{"formula": "iridium monoboride (IrB)", "sg": "I41md", "xc": "BEEF-vdW", "remark": "doubtful", "Drude plasma energy (in the basal plane) [eV]": 2.996}
{"formula": "Ti3C2", "sg": "R-3m", "xc": "DFT-PBEsol", "volume [Å³ per atom]": 11.8}
{"formula": "HfCu2Al", "sg": "P63/mmc", "xc": "HISS", "computed band gap [eV]": 0.00}
{"formula": "LiAg2Si", "sg": "Fm-3m", "xc": "HSE12s+SOC", "volume [Å³ per atom]": 15.4}
{"formula": "BaSrSi", "sg": "F-43m", "xc": "PET-OMAD-S (machine-learned potential)", "remark": "without LO-TO splitting", "top optical phonon [cm⁻¹]": 174}
{"formula": "Ca2Co2BSi", "sg": "Immm", "xc": "HISS", "remark": "without LO-TO splitting", "top optical phonon [cm⁻¹]": 819}
{"formula": "Rb2HOBr", "sg": "P21/m", "case": "+0.5% uniaxial deformation along [001]", "xc": "rev-vdW-DF2", "computed band gap [eV]": 3.33}
{"formula": "Mg2Al2Te4Se", "sg": "P-3m1", "case": "-0.5% uniaxial deformation along [1-100]", "xc": "rVV10", "energy relative to the unstrained cell [meV/atom]": 0.127, "uniaxial stress, positive in tension [GPa]": -0.277}
{"formula": "Ti3V2CrN6", "sg": "C2/m", "xc": "DFT (r2SCAN)", "density of states within about 0.4 eV of the Fermi level [states/eV per atom]": 0.459, "spin polarisation near the Fermi level [%]": 12.98, "highest zone-centre vibration of the computed cell [cm⁻¹]": 631.0, "largest spin moment on one atom [μB]": 2.365}
{"formula": "InGaNAs", "sg": "R3m", "xc": "DFT (LDA)", "volume [Å³ per atom]": 18.3}
{"formula": "TbOF", "sg": "P4/nmm", "xc": "MACE-MPA-0 (machine-learned potential)", "volume [Å³ per atom]": 12.0}
{"formula": "YZr2N3", "sg": "I4/mmm", "case": "under biaxial strain of -0.5% in the (001) plane", "xc": "WC", "density of states within about 0.2 eV of the Fermi level [states/eV per atom]": 0.262, "energy relative to the unstrained cell [meV/atom]": 1.029, "mean in-plane stress, positive in tension [GPa]": -2.847}
{"formula": "rhombohedral perovskite LaCuO3", "case": "-1.2% uniaxial deformation along [0001]", "xc": "DFT (r2SCAN)", "mean transverse strain [%]": 0.392}
{"formula": "Mn4Pt3Ni", "sg": "P4/mmm", "case": "lattice fixed to that of Mn4Co3Ni", "xc": "HISS", "computed band gap [eV]": 0.00}
{"formula": "In2Ga2AsP3", "sg": "R3m", "case": "at 0.5 GPa", "xc": "WC", "volume [Å³ per atom]": 23.9}
{"formula": "GaAl2N3", "sg": "Imm2", "xc": "PET-OMAD-S (machine-learned potential)", "bulk modulus [GPa]": 190}
{"formula": "Zr3VC2N2", "sg": "R-3m", "xc": "PET-OMat-S (machine-learned potential)", "remark": "not the ground state", "energy of formation [eV per atom]": -1.13}
{"formula": "TiSe2", "sg": "Pbcn", "case": "-0.8% biaxial strain in the (001) plane", "xc": "DFT-PBEsol", "energy relative to the unstrained cell [meV/atom]": 1.105, "mean in-plane stress, positive in tension [GPa]": -1.072}
{"formula": "ScTiO", "sg": "P4/nmm", "xc": "DFT-PBEsol", "elastic constant C33 [GPa]": 230.7, "elastic constant C44 [GPa]": 102.5, "Drude plasma energy (mean over directions) [eV]": 3.857, "Drude plasma energy (in the basal plane) [eV]": 4.096, "Drude plasma energy (along c) [eV]": 3.327, "resistivity times mean free path, ρλ (mean over directions) [10⁻¹⁶ Ω m²]": 12.22}
{"formula": "Sc2O2Se", "sg": "P-3m1", "xc": "DFT-PBEsol", "bulk modulus [GPa]": 137}
{"formula": "Ca2Pd2Ag", "sg": "C2/m", "xc": "PET-OMAD-S (machine-learned potential)", "highest zone-centre vibration of the computed cell [cm⁻¹]": 218.9}
{"formula": "In5PAs2Sb2", "sg": "C2/m", "xc": "r2SCAN+SOC", "remark": "doubtful: it includes the strain energy of another functional's geometry", "energy of formation [eV per atom]": -0.09}
{"formula": "tellurium (Te)", "sg": "Pm-3m", "case": "1.5 GPa", "xc": "LDA (VWN)", "density of states within about 0.2 eV of the Fermi level [states/eV per atom]": 0.542, "mean Fermi velocity [10⁵ m/s]": 16.19, "Drude plasma energy (mean over directions) [eV]": 11.14, "resistivity times mean free path, ρλ (mean over directions) [10⁻¹⁶ Ω m²]": 6.429}
{"formula": "MgTiIrPt", "sg": "I-4m2", "xc": "hybrid DFT (HSE06)", "computed band gap [eV]": 0.00}